Calculations on Ga₂InOs in Pmn2₁ with r2SCAN+rVV10 yield a modulus of rigidity (G) of 72 GPa and a Young's modulus of 181 GPa.

Calculations on AlGa₄ZnIr₆ in Immm with DFT-r2SCAN yield a modulus of rigidity (G) of 105 GPa and a Young's modulus of 275 GPa.

Calculations on tetragonal yttrium pyrogermanate with DFT-r2SCAN yield a modulus of rigidity (G) of 61 GPa and a Young's modulus of 161 GPa.

With DFT-r2SCAN, we obtain for Sc5Zr2N9 in P4/mmm a modulus of rigidity (G) of 93 GPa and a Young's modulus of 238 GPa.

Calculations on MoVZn₂RbO₈ in P2₁/c with DFT-r2SCAN yield a modulus of rigidity (G) of 11 GPa and a Young's modulus of 28 GPa.

With DFT-r2SCAN, we obtain for OsSi2P4 in P1 a modulus of rigidity (G) of 112 GPa and a Young's modulus of 269 GPa.

Calculations on AlY₂CaO₅Cl in P4/nmm with r2SCAN+rVV10 yield a modulus of rigidity (G) of 62 GPa and a Young's modulus of 150 GPa.

With DFT-r2SCAN, we obtain for ST12 germanium a modulus of rigidity (G) of 55 GPa and a Young's modulus of 127 GPa. In experiments on Ge (Fd-3m), the shear modulus is 53 GPa and the Young's modulus is 138 GPa.

With DFT-r2SCAN, we obtain for scandium tungstate in P2₁3 a modulus of rigidity (G) of 25 GPa and a Young's modulus of 63 GPa.

With DFT-r2SCAN, we obtain for GaLa₃N in Pm3̄m a modulus of rigidity (G) of 45 GPa and a Young's modulus of 110 GPa.

With r2SCAN+rVV10, we obtain for Ta2Ga5Al in P21 a modulus of rigidity (G) of 103 GPa and a Young's modulus of 251 GPa.

Calculations on Fe₂MnGe₃ in Cmmm with DFT-r2SCAN yield a modulus of rigidity (G) of 73 GPa and a Young's modulus of 178 GPa.

With r2SCAN+U, we obtain for Co₃Ca₂O₈ in P1̄ a modulus of rigidity (G) of 61 GPa and a Young's modulus of 160 GPa.

Calculations on magnesium orthosilicate in Cmc2₁ with DFT-r2SCAN yield a modulus of rigidity (G) of 103 GPa and a Young's modulus of 261 GPa. In the lab, Mg2SiO4 (olivine, Pnma) shows a shear modulus of 81.3 GPa (300 K). In the lab, Mg2SiO4 (orthorhombic, Pnma) shows a Young's modulus of 201 GPa (polycrystal, 293 K).

With r2SCAN+rVV10, we obtain for LiCu in P4/nmm a modulus of rigidity (G) of 17 GPa and a Young's modulus of 44 GPa.

Calculations on Pt₂Ti₅C₄ in R3̄m with DFT-r2SCAN yield a modulus of rigidity (G) of 124 GPa and a Young's modulus of 315 GPa.